First-principles data

SCAN gives Sr2AgGa4Ge3 in C222 a mean density of states in a window of roughly ±0.4 eV centred on E$_{F}$ of 0.297 states/eV per atom. HISS gives a substitutional Pb impurity at the Au site ($\mathrm{Pb_{Au}}$) in L12-ordered Au$_{3}$Cu (1 of 24 replaced) a mean density of states in a window of roughly ±0.4 eV centred on E$_{F}$ of 0.239 states/eV per atom. HSE06 predicts that the neutral Cu vacancy ($\mathrm{V_{Cu}}$) in rhombohedral Au$_{2}$Cu$_{3}$ in R-3m, No. 166 (35 atoms per supercell) has a mean density of states in a window of roughly ±0.4 eV centred on E$_{F}$ of 0.234 states/eV per atom. r2SCAN predicts that a substitutional C impurity at the N site ($\mathrm{C_{N}}$) (site 3 of 6) in trigonal Zr$_{2}$TiNb$_{3}$N$_{6}$ in P3m1, No. 156 (1 of 24 replaced) has a mean density of states in a window of roughly ±0.4 eV centred on E$_{F}$ of 0.354 states/eV per atom. optPBE-vdW predicts that Zn substituting for Ag (site 4 of 5) in Ag5CuAl4 in Pm (1 in 20) has a mean density of states in a window of roughly ±0.4 eV centred on E$_{F}$ of 0.258 states/eV per atom. r²SCAN+SOC predicts that W2Ru3Co3 in P-6m2 has a mean density of states in a window of roughly ±0.4 eV centred on E$_{F}$ of 0.822 states/eV per atom. r²SCAN+SOC gives a substitutional W impurity at the Mo site ($\mathrm{W_{Mo}}$) in tetragonal Zr$_{2}$MoRh in P4/mmm, No. 123 (1 of 8 replaced) a mean density of states in a window of roughly ±0.4 eV centred on E$_{F}$ of 0.765 states/eV per atom. PBEsol predicts that a neutral Mn-on-Ti antisite in TiMnCoSn in F-43m (32-atom cell) has a mean density of states in a window of roughly ±0.4 eV centred on E$_{F}$ of 0.654 states/eV per atom, a spin polarization P close to the Fermi level of 13.84 %, a total spin moment per cell of 3.042 μB and a maximum spin magnetic moment on a single atom of 2.891 μB. r²SCAN+D3(BJ)-ATM predicts that tetragonal TiAl$_{3}$ (titanium trialuminide) in I4/mmm, No. 139 has a mean density of states in a window of roughly ±0.4 eV centred on E$_{F}$ of 0.352 states/eV per atom. r2SCAN gives Ru4Ir5 in I4/mmm a mean density of states in a window of roughly ±0.4 eV centred on E$_{F}$ of 0.895 states/eV per atom. HISS gives Ti4TaV3C4 in R3m a mean density of states in a window of roughly ±0.4 eV centred on E$_{F}$ of 0.500 states/eV per atom. r2SCAN gives a substitutional Mn impurity at the Co site ($\mathrm{Mn_{Co}}$) in L10 CoPt (dopant: Mn, 6.25%) a mean density of states in a window of roughly ±0.4 eV centred on E$_{F}$ of 0.784 states/eV per atom, a spin polarization P close to the Fermi level of -59.67 %, a total spin moment per cell of 40.24 μB and a maximum spin magnetic moment on a single atom of 3.821 μB.